Calculated properties

Formula & Symmetry & Method & Absorption of a small sphere in water (400 to 700 nm) [μm²/μm³] & Absorption of a small sphere in water (700 to 1350 nm) [μm²/μm³] \\
\hline
NiZn6 & Cmcm & r2SCAN & 10 & 3.4 \\